First-principles data

As measured, Fe2O3 (R-3c) has a saturation moment per atom of 0.002 μB (α (hematite), in a saturating field, along perpendicular to [111], weak ferromagnetic moment of canted antiferromagnet). When α-Fe2O3 (R-3c) is calculated with PBE, the magnetic moment is 0.0 μB per atom. When Cr3VS4 (P-1) is calculated with r2SCAN, the magnetic moment is 0.0 μB per atom. When Fe3O5 (C2/m) is calculated with r2SCAN, the magnetic moment is 0.0 μB per atom. We ran HSEsol on orthorhombic lithium gold phosphide Li2AuP (Cmcm) and found that its magnetic moment is 0.0 μB per atom. We ran r2SCAN+rVV10 on orthorhombic calcium beryllium antimonide Ca2BeSb2 (Ibam) and found that its magnetic moment is 0.0 μB per atom. We ran r2SCAN on tetragonal magnesium titanium rhodium boride Mg2TiRh5B2 (P4/mbm) and found that its magnetic moment is 0.0 μB per atom. When tetragonal silver palladium fluoride Ag2PdF4 (P4/mmm) is calculated with r2SCAN+rVV10, the magnetic moment is 0.0 μB per atom. We ran HSE06 on rhombohedral BiAlO3 (R3c) and found that its magnetic moment is 0.0 μB per atom. We ran r2SCAN+D4 on rhombohedral lanthanum bromide LaBr3 (R-3) and found that its magnetic moment is 0.0 μB per atom. When orthorhombic NiFeO2(OH)2 (Fdd2) is calculated with r2SCAN, the magnetic moment is 0.2 μB per atom. We ran r2SCAN on hexagonal manganese palladium germanide Mn7Pd6Ge5 (P-62m) and found that its magnetic moment is 1.0 μB per atom. We ran r2SCAN+rVV10 on tetragonal CsSr2Br4Cl (I4/mcm) and found that its magnetic moment is 0.0 μB per atom.